Calculated properties

According to RPBE//rev-vdW-DF2, CHCCHCCCH(ads) → CHCCCHCC(ads) + H(ads) on the Ru(10-11) surface has a transition-state energy relative to the adsorbed reactant of 0.84 eV.
At the optB88-vdW//rev-vdW-DF2 level, the reaction NH3* → NH2* + H* on Mo(110) precovered with 2.3 (Cp) per nm² (1.75 nm² cell) (remark: the same calculation in rev-vdW-DF2 missed its lab check on clean surfaces' barriers) shows a transition-state energy relative to the adsorbed reactant of 0.71 eV and a reverse E_a relative to isolated adsorbed products of 1.63 eV.